Simulation summary

Compound	Space group	System	Method	Remark	Smallest-magnitude principal value of the ⁶⁹Ga hyperfine tensor [MHz]	Intermediate-magnitude principal value of the ⁶⁹Ga hyperfine tensor [MHz]	Gallium-69 hyperfine parameter along the principal axis of strongest coupling [MHz]
β-Ga2O3	C2/m	Cu on Ga's site, charge 0, spin 1, on the Ga site with 6 O at a mean 2.00 Å, about Cs symmetry, nucleus: Ga with 4 O at 1.83 to 1.87 Å, 3.28 Å from the atom with the most spin	HSE06 hybrid DFT	the isotropic part lacks core polarization	-6.35	-7.36	-8.08
α-gallium nitride	-	antisite nitrogen on the gallium sublattice (NGa), charge -1, spin 1/2, about Cs symmetry, nucleus: Ga with 4 N at 1.91 to 1.98 Å, 3.0 Å from the atom with the most spin, mean of 2 alike	HSE06 hybrid DFT	the isotropic part lacks core polarization	56.4	56.8	70.8
monoclinic IGZO	No. 10	indium-site vacancy (VIn), Ga and Zn ordered in rows, charge -1, spin 1, on the In site with 6 O at a mean 2.19 Å, about C2h symmetry, nucleus: Ga with 5 O at 1.87 to 2.17 Å, 4.8 Å from the atom with the most spin, mean of 4 alike	HSE06 hybrid DFT	this charge is never the stable one; the isotropic part lacks core polarization	-1.28	-1.59	-1.64